Calculated properties

| compound | space group | system | method | ΔHf [eV/atom] |
|---|---|---|---|---|
| PtSnO₄(CO₂) | No. 4 | - | r2SCAN+rVV10 | -1.29 |
| CaBi2TeSe3 | P3m1 | - | DFT-r2SCAN | -0.93 |
| SrLaNiCoO6 | I-4 | - | DFT-r2SCAN | -2.22 |
| CuZrO₃ | No. 7 | - | DFT-r2SCAN | -2.52 |
| BiSb | Pnma | - | DFT-r2SCAN | 0.03 |
| BaV₆O₁₆ | No. 2 | - | r2SCAN+U | -2.43 |
| YGaMoO₆ | No. 14 | - | r2SCAN+rVV10 | -2.70 |
| BiSc₂F₃ | No. 107 | - | r2SCAN+rVV10 | -3.10 |
| La₃Th₉Sb₁₃Te₃ | No. 146 | - | r2SCAN+rVV10 | -1.26 |
| AgCo₂O₄ | No. 59 | - | r2SCAN+U | -0.88 |
| Ag₂ZnCoS₃ | No. 46 | - | r2SCAN+rVV10 | -0.42 |
| MgZrWN4 | Pnma | no spin | DFT-r2SCAN | -0.99 |
| TlBiO₄ | No. 14 | - | DFT-r2SCAN | -0.84 |
| Tc₅RuSb | No. 11 | - | DFT-r2SCAN | 0.01 |
| Bi₃NbO₅ | No. 7 | - | r2SCAN+rVV10 | -1.73 |
| MnIrGa2 | I4/mmm | - | DFT-PBEsol | -0.26 |